Task: estimate the r2SCAN on HSE06 geometries result for the C_O-V_O complex in monoclinic HfO2 (P2_1/c) (charge +1, spin 1/2, on the O site with 4 Hf at a mean 2.20 Å and the O site with 3 Hf at a mean 2.08 Å, about C1 symmetry, nucleus: O with 3 Hf at 2.05 to 2.12 Å, 4.4 Å from the atom with the most spin) (remark: this charge is never the stable one; in a test radical the isotropic part was over 25% off the all-electron value).
Answer: isotropic ¹⁷O hyperfine coupling a -11.4 MHz and axial ¹⁷O hyperfine coupling b (A∥ = a + 2b) -3.16 MHz

Q: What does DD-PBE0 on HSE06 geometries give for the Ge_Si-Ge_Si complex in low quartz (SiO2) (charge -1, spin 1/2, about C1 symmetry, nucleus: O with 1 Si at 1.59 Å and 1 Ge at 1.79 Å, 1.79 Å from the atom with the most spin) (remark: this charge is never the stable one)?
A: The isotropic ¹⁷O hyperfine coupling a is -29.6 MHz, the axial ¹⁷O hyperfine coupling b (A∥ = a + 2b) is -3.95 MHz, the quadrupole coupling eQVzz/h of ¹⁷O is -5.81 MHz and the net spin on the atom (in its Voronoi cell) is 0.023 electrons.

Q: What does DD-PBE0 on HSE06 geometries give for the N_O-V_O complex in InGaZnO4 (P2/m) (Ga and Zn ordered in rows, charge 0, spin 1/2, on the O site with 2 Ga and 2 Zn at a mean 1.99 Å and the O site with 2 Ga and 2 Zn at a mean 2.03 Å, about C1 symmetry, nucleus: O with 2 Ga at 1.88 to 2.07 Å and 2 Zn at 2.02 to 2.04 Å, 2.07 Å from the atom with the most spin) (remark: this charge is never the stable one)?
A: The isotropic ¹⁷O hyperfine coupling a is -61.2 MHz, the axial ¹⁷O hyperfine coupling b (A∥ = a + 2b) is -9.28 MHz, the quadrupole coupling eQVzz/h of ¹⁷O is 1.87 MHz and the net spin on the atom (in its Voronoi cell) is 0.065 electrons.

Q: What does HSE give for Mg on Al's site next to interstitial H in alpha-Al2O3 (R-3c) (charge +2, spin 1, about C1 symmetry, nucleus: O with 3 Al at 1.90 to 1.99 Å, with the most spin)?
A: The isotropic ¹⁷O hyperfine coupling a is -27.4 MHz, the axial ¹⁷O hyperfine coupling b (A∥ = a + 2b) is -60.7 MHz, the quadrupole coupling eQVzz/h of ¹⁷O is -12.6 MHz, the field-gradient asymmetry η is 0.14, the net spin on the atom (in its Voronoi cell) is 0.799 electrons and the net s spin on the atom (in its PAW sphere) is 0.013 electrons.

Task: estimate the DD-PBE0 on HSE06 geometries result for the H_i-O_i complex in β-Si3N4 (P6_3/m) (charge 0, spin 1/2, about C1 symmetry, nucleus: O with 1 H at 0.97 Å, part of the defect and with the most spin) (remark: this charge is never the stable one).
Answer: isotropic ¹⁷O hyperfine coupling a -56.5 MHz, axial ¹⁷O hyperfine coupling b (A∥ = a + 2b) -105 MHz, quadrupole coupling eQVzz/h of ¹⁷O 10.8 MHz and net spin on the atom (in its Voronoi cell) 0.597 electrons

Task: estimate the r2SCAN on HSE06 geometries result for Al on Hf's site in HfZrO4 (Pc) (polar orthorhombic phase, Hf and Zr in alternate (001) planes, charge 0, spin 1/2, about C1 symmetry, nucleus: O with 1 Hf at 2.02 Å and 2 Zr at 2.02 to 2.12 Å, 2.81 Å from the atom with the most spin) (remark: a lower, rearranged state exists; in a test radical the isotropic part was over 25% off the all-electron value).
Answer: isotropic ¹⁷O hyperfine coupling a -3.51 MHz and axial ¹⁷O hyperfine coupling b (A∥ = a + 2b) -3.16 MHz

Task: estimate the HSE result for interstitial N in wurtzite ZnO (P63mc) (charge +2, spin 1/2, about Cs symmetry, nucleus: O with 4 Zn at 1.93 to 1.98 Å, 4.17 Å from the atom with the most spin, mean of 2 alike) (remark: this charge is never the stable one).
Answer: isotropic ¹⁷O hyperfine coupling a -2.43 MHz, axial ¹⁷O hyperfine coupling b (A∥ = a + 2b) -0.74 MHz, net spin on the atom (in its Voronoi cell) 0.004 electrons and net p spin on the atom (in its PAW sphere) 0.003 electrons

Q: What does HSE give for the Al_Si-H_i complex in Si2N2O (Cmc2_1) (charge -1, spin 1/2, about C1 symmetry, nucleus: O with 2 Si at 1.62 Å, 2.39 Å from the atom with the most spin) (remark: this charge is never the stable one)?
A: The isotropic ¹⁷O hyperfine coupling a is -20.8 MHz, the axial ¹⁷O hyperfine coupling b (A∥ = a + 2b) is -4.74 MHz, the quadrupole coupling eQVzz/h of ¹⁷O is -5.45 MHz, the field-gradient asymmetry η is 0.16, the net spin on the atom (in its Voronoi cell) is 0.027 electrons and the net s spin on the atom (in its PAW sphere) is 0.002 electrons.

Task: estimate the DD-PBE0 on HSE06 geometries result for Sc on In's site in bixbyite In2O3 (Ia-3) (charge +1, spin 1/2, on the In site with 6 O at a mean 2.19 Å, about C1 symmetry, nucleus: O with 4 In at 2.12 to 2.30 Å, 2.74 Å from the atom with the most spin).
Answer: isotropic ¹⁷O hyperfine coupling a -9.76 MHz, axial ¹⁷O hyperfine coupling b (A∥ = a + 2b) -17.0 MHz, quadrupole coupling eQVzz/h of ¹⁷O -1.78 MHz and net spin on the atom (in its Voronoi cell) 0.097 electrons

Task: estimate the DD-PBE0 on HSE06 geometries result for an O_i center in β-Ga2O3 (charge -1, spin 1/2, about Ci symmetry, nucleus: O with 3 Ga at 1.81 to 1.95 Å, 4.59 Å from the atom with the most spin, mean of 2 alike) (remark: this charge is never the stable one).
Answer: isotropic ¹⁷O hyperfine coupling a -7.09 MHz, axial ¹⁷O hyperfine coupling b (A∥ = a + 2b) -1.63 MHz, quadrupole coupling eQVzz/h of ¹⁷O 6.48 MHz and net spin on the atom (in its Voronoi cell) 0.009 electrons

Task: estimate the HSE result for a F_O center in hexagonal GeO2 (charge 0, spin 1/2, about C1 symmetry, nucleus: O with 2 Ge at 1.74 to 1.77 Å, 1.77 Å from the atom with the most spin) (remark: this charge is never the stable one).
Answer: isotropic ¹⁷O hyperfine coupling a -84.0 MHz, axial ¹⁷O hyperfine coupling b (A∥ = a + 2b) -20.4 MHz, quadrupole coupling eQVzz/h of ¹⁷O -6.73 MHz, field-gradient asymmetry η 0.73, net spin on the atom (in its Voronoi cell) 0.122 electrons and net s spin on the atom (in its PAW sphere) 0.010 electrons